Compound, Space group, System, Functional, Remark, IP [eV]
CsBr2, #139, "(110) surface plane, 13.8 Å thin film", HSE06, -, 6.28
Ba4As2O, #107, "(100) surface plane, 5.1 Å thin film", HSE06, -, 2.38
HfSeTe, #164, "two-dimensional crystal, 5 layers thick", r2SCAN+rVV10, -, 4.93
Cd2SeTe, P4/nmm, "(100) surface, 4.2 Å film", PBEsol+D3(BJ), -, 4.80
ordered Sr0.5Ca1.5Ge, #26, "(010) surface plane, 9.0 Å thin film", HSE12s, -, 2.45
Sr2TeBr2, P-3m1, "(11-20) surface, 7.1 Å film", r2SCAN, -, 4.66
Bi2BaO4, #166, "two-dimensional crystal, 1-layer slab", HISS, -, 5.32
Pb2CdSTe2, P-3m1, "(11-20) surface, 4.3 Å film", r2SCAN, -, 5.16
Cs2PtF6, P-3m1, "(11-20) surface, 12.4 Å film", LDA, -, 6.16
GaAl2As3, Pmn21, "(100) surface, 12.1 Å film", HISS, -, 5.95
SnMnTl2Cl6, #148, "(11-20) surface plane, 11.1 Å thin film", r2SCAN, not the ground state, 5.67
ZrBrCl, -, "Cl_{Br}^0 center in a sheet, cell size N_atoms = 36", LDA, doubtful, 4.28
GeO, -, two-dimensional crystal, r2SCAN, -, 6.05
Ca2MgWN4, Pmn21, "(010) surface, 12.8 Å film", r2SCAN, -, 3.11
Mg2MnI6, P-31m, "sheet, 1 layer", r2SCAN+rVV10, -, 6.28
Ca2RaSb2, #164, "(10-11) surface plane, 11.9 Å thin film", r2SCAN, -, 3.53
ordered Sc0.5Al0.5N, #129, "(101) surface plane, 11.5 Å thin film", SCAN+rVV10, -, 3.17
AuSrP, #198, "(001) surface plane, 13.1 Å thin film", r2SCAN+SOC, -, 3.79
PdF4, #43, "(100) surface plane, 11.5 Å thin film", HISS, -, 11.05
ordered LiBa0.5Sr0.5Bi, #164, "(11-20) surface plane, 9.9 Å thin film", PBEsol, -, 3.30
MgBaAsF, -, "(100)-cut slab, ~11 Å thick, indexed on the ordered crystal's axes, outermost As replaced by Bi", HSE06, -, 3.42
ordered Cd0.6Hg0.4S0.6Se0.4, #5, "(100) surface plane, 14.1 Å thin film", HSE06, -, 6.46
Mg2CdZn2Se5, Imm2, "(100) surface, 6.2 Å film", LDA, -, 6.02
Sb6S4Se2Te3, -, "neutral S-on-Se antisite (3-fold site) in a sheet, 30-atom cell", GAM, doubtful, 4.88